Calculated properties

crystal & case & functional & remark & total electron ionization cross section at 70 eV [Å²] & total electron ionization cross section at 100 eV [Å²] & total electron ionization cross section at 200 eV [Å²] & total electron ionization cross section at 500 eV [Å²] & total electron ionization cross section at 1000 eV [Å²] \\
\hline
gaseous SbMe2(NCO) & name: (isocyanato)dimethylantimony & binary-encounter-Bethe (BEB) theory on G0W0 levels//ωB97X-D3(BJ) & not checked against measurements & 15.5 & 15.0 & 11.9 & 6.97 & 4.22 \\
gaseous H2CS & name: thioformaldehyde & binary-encounter-Bethe (BEB) theory on G0W0 levels//ωB97X-D3(BJ) & not checked against measurements & 6.61 & 6.24 & 4.73 & 2.67 & 1.60 \\
gaseous Ir(SiH3)(CO)3 & name: tricarbonyl(silyl)iridium & binary-encounter-Bethe (BEB) theory on G0W0 levels//ωB97X-D3(BJ) & not checked against measurements & 20.0 & 19.6 & 16.0 & 9.58 & 5.87 \\
gaseous La(SiH3)Cl2 & name: dichloro(silyl)lanthanum & binary-encounter-Bethe (BEB) theory on G0W0 levels//ωB97X-D3(BJ) & not checked against measurements & 18.0 & 16.8 & 12.5 & 7.00 & 4.16 \\
gaseous HfCl3(NHtBu) & name: (tert-butylamido)trichlorohafnium & binary-encounter-Bethe (BEB) theory on G0W0 levels//ωB97X-D3(BJ) & not checked against measurements & 28.0 & 27.0 & 21.2 & 12.3 & 7.40 \\
gaseous WCl5(PMe3) & name: pentachloro(trimethylphosphine)tungsten & binary-encounter-Bethe (BEB) theory on G0W0 levels//ωB97X-D3(BJ) & not checked against measurements & 36.4 & 34.6 & 26.6 & 15.2 & 9.12 \\
gaseous dioxane & name: 1,4-dioxane & binary-encounter-Bethe (BEB) theory on G0W0 levels//ωB97X-D3(BJ) & not checked against measurements & 13.9 & 13.8 & 11.3 & 6.83 & 4.18 \\
gaseous AlBrI & name: bromoiodoaluminium & binary-encounter-Bethe (BEB) theory on G0W0 levels//ωB97X-D3(BJ) & not checked against measurements & 12.9 & 11.7 & 8.43 & 4.57 & 2.68 \\
gaseous PdH(hfac) & name: (hexafluoroacetylacetonato)hydridopalladium & binary-encounter-Bethe (BEB) theory on Hartree-Fock orbitals with an ωB97M-V threshold & not checked against measurements & 18.6 & 19.8 & 18.0 & 11.8 & 7.47 \\
gaseous Ge(OMe)2 & name: dimethoxogermanium & binary-encounter-Bethe (BEB) theory on G0W0 levels//ωB97X-D3(BJ) & not checked against measurements & 13.0 & 12.8 & 10.3 & 6.14 & 3.74 \\
gaseous CoEt(CO)4 & name: tetracarbonyl(ethyl)cobalt & binary-encounter-Bethe (BEB) theory on G0W0 levels//ωB97X-D3(BJ) & not checked against measurements & 21.0 & 21.6 & 18.7 & 11.9 & 7.44 \\
gaseous RuCl3Br & name: bromotrichlororuthenium & binary-encounter-Bethe (BEB) theory on G0W0 levels//ωB97X-D3(BJ) & not checked against measurements; a ground state's spin is unsure & 19.6 & 18.8 & 14.7 & 8.49 & 5.11 \\